Computed values

transition-state theory on r²SCAN+rVV10 gives the reaction Cl* + H* → HCl(g) (recombinative desorption) at neighbouring atoms of two dimers in one row (Ge-Cl and Ge-H) on otherwise clean Si(001)-2×1, with its top two layers of Ge (2.36 nm² cell) (remark: this method missed its lab check on barriers; a state with two lone dangling bonds may have a lower, spin-polarized form; the products lie above the transition state) a common logarithm of the reaction rate constant over the barrier (s⁻¹) at T = 400 °C of 3.6, a common logarithm of the reaction rate constant over the barrier (s⁻¹) at T = 600 °C of 5.7, a common logarithm of the reaction rate constant over the barrier (s⁻¹) at T = 800 °C of 7.1 and a common logarithm of the reaction rate constant over the barrier (s⁻¹) at T = 1000 °C of 8.0.

transition-state theory on ωB97M-V//r²SCAN+rVV10 with a CCSD(T) cluster correction gives the reaction N-Zr(C5H5)(NMe2)2* + NH3 → N-Zr(C5H5)(NH2)(NMe2)* + HNMe2 (co-reactant's ligand exchange; following N-H* + ZrCp(NMe2)3 → N-Zr(C5H5)(NMe2)2* + HNMe2; the grafted Zr is bonded to one NH of the surface) on β-Si3N4(0001) with 6.0 surface NH2 and 6.0 surface NH species per square nanometre (in-plane supercell area 1.50 nm²) (remark: r2SCAN+rVV10 missed its lab check on barriers) a log10[k(300 °C)/s⁻¹], starting from the adsorbed state of 7.2 and a log10[k(400 °C)/s⁻¹], starting from the adsorbed state of 8.1.

transition-state theory on rev-vdW-DF2//r²SCAN+rVV10 gives the reaction Si-H* + Si2H6 → Si-SiH3* + SiH4 (ligand exchange on a hydrogen-ended surface) on Si(100)-(2×1), with one H on each dimer atom (1.18 nm² cell) (remark: not checked against measurements) a base-10 log of the elementary-step rate constant, in s⁻¹, from the adsorbed initial state at 300 °C of -5.6 and a base-10 log of the elementary-step rate constant, in s⁻¹, from the adsorbed initial state at 400 °C of -2.9.

transition-state theory on rev-vdW-DF2//r²SCAN+rVV10 predicts that the ligand transfer O* + NbCl5 → O-NbCl4* + Cl*, which hands Cl to a top Al atom (originally bonded to 3 O) on Al2O3(0001) (α phase, bare surface) (1.37 nm² slab cell) (remark: not checked against measurements; a higher saddle may lie on the way) has a log10 of the kinetic constant in s⁻¹ for the adsorbed molecule passing over the barrier at 150 °C of 12.0 and a log10 of the kinetic constant in s⁻¹ for the adsorbed molecule passing over the barrier at 250 °C of 12.1.

transition-state theory on HSE06-D3(BJ)//r²SCAN+rVV10 predicts that the reaction O-H* + GaMe3 → O-GaMe2* + CH4 (first ligand exchange) on amorphous SiO2 with 4.1 OH per nm² (1.45 nm² cell) (remark: r2SCAN+rVV10 missed its lab check on barriers; one patch of a glass that a learned potential made) has a base-10 log of the elementary-step rate constant, in s⁻¹, from the adsorbed initial state at 400 °C of 10.7.

transition-state theory on RPBE//r²SCAN+rVV10 predicts that the reaction H* + H* → H2(g) (recombinative desorption) at neighbouring atoms of two dimers in one row (Si-H and Si-H) on H-terminated Si(001)-(2×1) with a single Sn atom as the dimer partner of the first atom (in-plane supercell area 2.36 nm²) (remark: r2SCAN+rVV10 missed its lab check on barriers) has a common logarithm of the reaction rate constant over the barrier (s⁻¹) at T = 400 °C of -1.6, a common logarithm of the reaction rate constant over the barrier (s⁻¹) at T = 600 °C of 2.0, a common logarithm of the reaction rate constant over the barrier (s⁻¹) at T = 800 °C of 4.3 and a common logarithm of the reaction rate constant over the barrier (s⁻¹) at T = 1000 °C of 5.9.

transition-state theory on HSE06-D3(BJ)//r²SCAN+rVV10 predicts that the reaction MoO2Cl2 → MoO2Cl* + Cl* (dissociative adsorption) on GaN(10-10) clean surface (in-plane supercell area 0.99 nm²) (remark: r2SCAN+rVV10 missed its lab check on barriers; a higher saddle may lie on the way; the saddle covers only a later part of the step; the saddle may be that of another motion) has a log₁₀ of the first-order rate constant for crossing the barrier from the start of the path, in s⁻¹, at 100 °C of 5.5, a log₁₀ of the first-order rate constant for crossing the barrier from the start of the path, in s⁻¹, at 200 °C of 6.9, a log₁₀ of the first-order rate constant for crossing the barrier from the start of the path, in s⁻¹, at 300 °C of 7.9 and a log₁₀ of the first-order rate constant for crossing the barrier from the start of the path, in s⁻¹, at 400 °C of 8.5.

transition-state theory on rev-vdW-DF2//r²SCAN+rVV10 predicts that the reaction N-AlMe(OiPr)* + H → N-Al(OiPr)(CH2)* + H2 (hydrogen abstraction by a radical; following N-H* + AlMe2(OiPr) → N-AlMe(OiPr)* + CH4; the grafted Al is bonded to one N and one NH2 of the surface) on AlN(10-10), outermost Al atoms each bonded to one NH2, outermost N atoms each bonded to one H (in-plane supercell area 0.93 nm²) (remark: not checked against measurements) has a log10[k(100 °C)/s⁻¹], starting from the adsorbed state of 10.5, a log10[k(200 °C)/s⁻¹], starting from the adsorbed state of 11.1, a log10[k(300 °C)/s⁻¹], starting from the adsorbed state of 11.5 and a log10[k(400 °C)/s⁻¹], starting from the adsorbed state of 11.8.